DFT results

hexagonal ZrO (P-62m), Re substituting for Zr (3-fold site), 1 in 18 by DFT (r2SCAN) -> a 5.285 Å, lattice parameter c 3.175 Å, ΔV/V (per-atom volumes) -0.544 %
Bi2Sb4Se3Te6 (Cm), two-dimensional structure, 1L by PBEsol+D3(BJ) -> directionally averaged hole effective mass (harmonic mean) 0.465 m₀
KCuBi2S4 (P21), Ag substituting for K (AgK), 1 out of 4 by hybrid DFT (HSE06) -> ΔE_sub 2.71 eV
KMnSbI6 (P312), neutral I-site vacancy (VI), 27-atom cell, μi = μi(pure element) by DFT (LDA) (remark: doubtful: it includes the strain energy of another functional's geometry) -> ΔEf 2.46 eV
TaSnS4 (P21/m), two-dimensional structure, 2L by HSE06+D3(BJ) -> work function 5.74 eV
Mg4Pd2GaAl(11-20) surface (P-6m2), film thickness 8.8 Å by DFT (r2SCAN) -> average nearest-neighbor distance 2.646 Å, distance between the top and bottom atomic planes of the slab 6.944 Å, shortest interatomic distance 2.414 Å
KC2N5H4O6 (P1), two-dimensional structure, 2L by HSE06+D3 (remark: doubtful) -> CBM depth below vacuum 3.18 eV
VCo3Ga2 (P4/mmm), (110) surface, 7.6 Å film by TM -> work function 4.68 eV
Ir4Ni (R-3m), Ag substituting for Ni, 1 in 7 by r2SCAN+rVV10 -> ΔE_sub 1.02 eV
layered LiRhO2(11-20) surface, film thickness 4.6 Å by MACE-MPA-0 (machine-learned potential) -> E_surf 1.60 J/m2
HgIn4As4Se(11-20) surface (R3m), film thickness 6.5 Å by hybrid DFT (HSE06) -> calculated Eg^dir 1.455 eV
Ti5TaIr2 (P-4m2), neutral Ti-on-Ta antisite (TiTa), 32-atom cell, μi = μi(pure element) by DFT (r2SCAN) -> ΔEf -0.06 eV